Calculated properties

Formula, Space group, Case, Functional, Remark, Result
O-deficient site (V_O) with added N close to the a-HfO2/a-SiO2 interface, -, "5.5 Å deep in a-HfO2, measured from interface 1", HISS, one site in one model; a lower structure may be missing; the passivant doesn't stay bonded at the defect; includes a wider rearrangement of the stack; an unsure charge correction; not checked against measurements, "binding energy E_b referenced to an isolated N atom, positive for a bound state, for the Fermi level at the valence band maximum of amorphous HfO2 9.72 eV"
F_O in amorphous In-Ga-Zn-O (In:Ga:Zn = 10:1:1), -, "site: O, original bonds: In 2.09/2.15/2.26/2.42 Å, Fermi level: CBM, reference states: ½F2 and ½O2", r²SCAN, "a learned potential made the glass; not checked against measurements; one site in one model; in a larger cell the conduction band may take its electrons; the ion has left its site, so it's more like an interstitial near a neutral vacancy", formation energy of the defect in the -1 charge state 0.67 eV
2-QL Al2Se3 film (α-In2Se3 prototype) with AcBbA–BcCaB stacking and a tetrahedral–tetrahedral interface, -, "registry given bottom first, anions in caps", rev-vdW-DF2 with spin-orbit coupling, not checked against measurements, E_v(Γ) vs. top-surface vacuum level -6.568 eV; layer 1 contribution to the VBM (layers counted from the bottom) 99 %; layer 2 contribution to the VBM (layers counted from the bottom) 1 %; CBM at M vs. vacuum (top surface) -5.099 eV; fraction of the CBM probability density in layer 1 from the bottom 38 %; fraction of the CBM probability density in layer 2 from the bottom 62 %
polar Pca2₁ Hf0.5Zr0.5O2 with cation-site fractions of 6.25% Y and 6.25% Ta, -, "coherent with the (001) plane of the polar phase at 0% biaxial strain, in its own most stable orientation, one SQS supercell (Hf14Zr14Y2Ta2O64)", r²SCAN, not checked against measurements, shortest pseudocubic lattice parameter 5.061 Å; intermediate pseudocubic lattice parameter 5.089 Å; long-axis lattice parameter of the pseudocubic cell 5.273 Å
splitting of adsorbed SiH4 into adsorbed SiH3 and one hydrogen adatom on Si-terminated Mo3Si(110) with silicon predeposited at an areal density of 17.7 atoms/nm², -, simulation cell of 1.35 nm² in the surface plane, rev-vdW-DF2, the saddle has no imaginary mode on a rigid slab; the search may have missed a lower arrangement of the layer, "Si-H bond length in the transition state (breaking bond) 1.89 Å; net QTAIM charge on the adsorbate in the transition state -0.46 e; ZPE correction to E_a,fwd -0.05 eV"
amorphous In-Ga-Zn oxide (In:Ga:Zn = 2:1:3), -, "In atom (bonded to 6 O at 2.03 to 2.45 Å), defect-free, quenched sample 4", HSE06 on r²SCAN geometries, "such values missed their lab check, which had only other elements; a learned potential made the glass", QCC C_Q for In-115 -347 MHz
the aqueous cleavage of the Hf-O bond of Hf(OH)3-OHf(OH)3 (a cluster model of HfO2) by water, -, "2 further explicit waters, in pure water, hydrolysis", ωB97M-V/C-PCM//B3LYP-D4, "this method missed its lab check; the metal has fewer neighbors than in many solids, so may react far more easily than its film; the metal may hold too few waters; ωB97M-V's barriers on metals are below measured ones; forms with a further bridge, which can be much lower, were left out", Gibbs free energy barrier at 25 °C (largest rise from the reactants or any preceding minimum) 73.2 kJ mol⁻¹; log10 of the reaction rate per bond in 1/s from the Eyring equation for pure water at 25 °C 0.0
elementary step AlCl3* → AlCl2* + Cl* on the Al termination of Al3Ti(110) at 6.4 nm⁻² I precoverage, -, simulation cell of 1.4 nm² in the surface plane, harmonic transition-state theory on r²SCAN+rVV10//rev-vdW-DF2, "the same calculation in rev-vdW-DF2 missed its lab check on clean surfaces' barriers; an adsorbed state may be short-lived; the layer has a lower arrangement that the search missed; the saddle has no imaginary mode on a rigid slab; getting through the layer probably has a higher barrier; the saddle is mainly another motion than the bond's breaking; may be too fast, as any rise to the separated fragments isn't counted", log10 k_fwd (s⁻¹) at 200 °C -4.7; log10 k_fwd (s⁻¹) at 300 °C -1.9; log10 k_fwd (s⁻¹) at 400 °C 0.1
cubic PtAl2, "Fm-3m, cubic", substitutional La impurity at the Al site, r²SCAN, not checked against measurements; may not be converged with the cell's size, "La impurity formation energy, referenced to bulk La and bulk Al 1.52 eV"
bare TiN(100), -, "N atom (in H6NSi2; bonded to 2 Si, and to Ti of the surface) of the adsorbed product of the step SiH3(NSi2H6) → SiH3* + NSi2H6*, coverage 0.86 per nm²", r²SCAN ΔSCF on r²SCAN+rVV10 geometries, not checked against measurements; the program warned about the relaxation's electronic state; the product may have lower forms, "N 1s BE shift from N with 3 bonded Si neighbors in SiH3(NSi2H6) vapor (WF of the adsorbate-free surface added) -3.41 eV; N 1s binding-energy shift excluding final-state relaxation, with the pre-adsorption surface work function added (reference: N bonded to 3 Si in gas-phase SiH3(NSi2H6)) -1.02 eV; final-state (FS) term of the N 1s CLS (ref. N bound to 3 Si in SiH3(NSi2H6) gas, adsorbate-free surface WF added) -2.39 eV"
a free-standing (-111) film of 6 cation layers cut from monoclinic (P21/c) Hf0.5Zr0.5O2, -, "Hf and Zr in alternate planes, with 2 H2O taken up on each face, doped with 2 N for O and 1 O vacancy per 44 Å² cell, dopants in the second cation layer at the face with the higher vacuum level before doping", LDA on r²SCAN+rVV10 geometries, not checked against measurements, "ΔE_sol (reactant NH3, product H2O) 3.106 eV per N"
β-Ga2O3, -, "defect pair of a substitutional Zn impurity at the Ga site and a substitutional Hf impurity at the Ga site, charge +1, spin 1/2, on the Ga site with 4 O at a mean 1.84 Å and the Ga site with 6 O at a mean 2.00 Å, about C1 symmetry, nucleus: Ga with 6 O at 1.92 to 2.06 Å, 2.02 Å from the atom with the most spin", r²SCAN on HSE06 geometries, -, Voronoi spin population of the atom -0.005 electrons
"Ge(100)-(2×1), with one OH and one H on each dimer, and every OH on the same side of the row", -, "band of the N-C stretch of CH3 bonded to N (mixed with the C-C stretch of CH3 bonded to C; the lower in wavenumber of 2 such; one mode per cell) at the reacting site after the step O-H* + Hf(NEtMe)4 → O-Hf(NEtMe)3* + HNEtMe, 1.3 nm² cell", r²SCAN+rVV10, the product may have lower forms, harmonic wavenumber 1029 cm-1
orthorhombic RhSi, "Pnma, orthorhombic", "substitutional Ni impurity at the Si site, chemical potentials bounded by the elemental phases or spontaneous vacancy formation, competing compounds not considered", RPBE on r²SCAN geometries, not checked against measurements, "solution energy of Ni under Rh-rich conditions, relative to bulk Ni 1.00 eV; solution energy of Ni under Si-rich conditions, relative to bulk Ni 2.58 eV"
hexagonal TiB2, "P6/mmm, hexagonal", "vacancy-mediated Mn diffusion, Ti-site substitutional–vacancy pair, vacancy also on the Ti site", RPBE on r²SCAN geometries, the same calculation in r2SCAN missed its lab check; may not be converged with the cell's size, activation energy of diffusion at a fixed vacancy concentration 5.05 eV
oxygen interstitial near the heterointerface of an amorphous La2O3 film on amorphous SiO2, -, "z = 3.2 Å into a-La2O3 (z = 0 at interface 1), bonding neighbors: q = +2, 4 La + 1 O, and q = -2, 4 La", HSE06, one site in one model; a metastable level; includes a wider rearrangement of the stack; the defect moves or rebonds away from this site; not converged with the cell's size; this method missed its lab check; includes rebonding, "vertical defect level above the valence band edge of amorphous La2O3, charge state +1 to 0 3.15 eV; E(q = 0, geometry of q = +1) − E(q = 0, relaxed geometry) 2.06 eV; ΔQ between the relaxed geometries of charge states +1 and 0 20.0 amu^½ Å"
reaction Co(tmeda)Cl2* → Co(CH3N(CH3)CH2CHN(CH3)CH3)Cl2* + H* on Si-terminated CoSi2(111) precovered with 6.1 Co per nm², -, "1.49 nm² cell, tmeda: tetramethylethylenediamine", harmonic transition-state theory on RPBE//rev-vdW-DF2, "an adsorbed state may be short-lived; the barrier may be too high, as the path starts above the reactants' lowest state; may be too fast, as any rise to the separated fragments isn't counted", log10 k_fwd (s⁻¹) at 200 °C -4.7; log10 k_fwd (s⁻¹) at 300 °C -1.9; log10 k_fwd (s⁻¹) at 400 °C 0.2
"fluorinated monoclinic HfO2(-111), with 18.3 F per nm²", -, "ligand transfer F* + SiCl(CH3)3 → Cl* + SiF(CH3)3, which hands Cl to a top Hf atom (originally bonded to 5 F and 3 O), 1.31 nm² cell", RPBE//r²SCAN+rVV10, "not checked against measurements; a surface atom is also pulled from its site; the product has a lower form; the starting site has a lower form; the surface is metastable, as it has a lower form", energy of the separated products relative to the separated reactants -0.73 eV; desorption energy of the volatile product -1.25 eV
amorphous GaZnO_x (Ga/Zn = 2/1), -, "Zn atom (bonded to 4 O; 3.45 Å from the defect) at an O vacancy with one H 2.6 Å away (charge -1; as H on metal; the missing O was bonded to 3 Ga; the metals nearest to the vacant site are Ga at 1.4 Å, Ga at 1.6 Å, Ga at 2.2 Å, Ga at 3.4 Å and Zn at 3.4 Å)", r²SCAN, "not checked against measurements; a learned potential made the glass; metals trap two of the electrons; without the cell's charged background, about 0.2 eV higher per unit of positive charge; with the core hole its sign may differ", "initial-state Zn 1s core-level shift (CLS) from the mean Zn binding energy in the defect-free film -0.28 eV; initial-state contribution to the Zn 1s binding energy shift, referenced to the same atom with no defect present -0.36 eV"
clean m-ZrO2(001), -, "O atom (in C2H5O; bonded to C, and to Zr of the surface; accepting an H bond from O) of reacted EtOH (split into C2H5O (on Zr) and H (on O)), at a coverage of 0.93/nm²", HSE06 ΔSCF on r²SCAN+rVV10 geometries, "its lab check passed, but had no case like this; the surface is metastable, as it has a lower form; other products may be lower", binding energy E_b of the oxygen 1s level with respect to the vacuum level of the surface without adsorbates (calibrated to one measured line) 536.54 eV; O 1s CLS relative to the substrate component 0.86 eV
amorphous InGaO_x (In/Ga = 3/1), -, "In atom (neighbours O at 2.02, 2.05, 2.14, 2.24 and 2.28 Å; nearest metal In at 3.13 Å), pristine, quenched model 8", r²SCAN ΔSCF, not checked against measurements; a learned potential made the glass, In 3d binding energy relative to the average for indium in the defect-free film 0.22 eV
Hf, P63/mmc, "B migration by the interstitial mechanism, at the highest saddle for diffusion in three dimensions, B next to 6 Hf", r²SCAN, -, QTAIM atomic charge q(B) -1.90 e; V_Bader(B) 15.5 Å³
post-reactive complex in the gas-phase reaction of Rh(NH2)F5 with NH3 to give Rh(NH2)2F4 and HF, -, doublet state, ωB97X-D3(BJ), spin-contaminated, interatomic distance R(Rh-F) for the bond cleaved during the reaction 3.55 Å; Rh–F Mayer BO (bond cleaved in the reaction) 0.00; interatomic distance R(H-N) for the bond cleaved during the reaction 2.68 Å; H–N Mayer BO (bond cleaved in the reaction) 0.00; Rh–N distance (bond formed in the reaction) 1.98 Å; Mayer bond order (MBO) of the Rh–N bond created during the reaction 0.70
reaction SiH2I2* → SiHI2* + H* on Si-terminated C54-TiSi2(111) precovered with 3.9 (Cp) per nm², -, simulation cell of 1.82 nm² in the surface plane, RPBE//rev-vdW-DF2, "an adsorbed state may be short-lived; it may split as it lands; the layer has a lower arrangement that the search missed; the layer rearranges into a higher form than its reference, and a lower one may exist; only an estimate, as no saddle converged; the reactant is unbound in this method, so this means little", E_a from the adsorbed reactant 2.11 eV